r2SCAN molecular dynamics run on HF-treated Si(110) (starting termination of one H per top Si, uptake of 3.2 HF per nm²), recoil ejection of SiH2F from the surface, one run with SiH2F recoiling as a unit at an initial 5.3 eV along the outward normal, bound to the surface by 1 Si–Si bond, its Si starting 0.95 Å below the uppermost atom, 1.25 nm² supercell at 0 K finished: rise of the SiH2F (at 148.3 fs) = 3.52 Å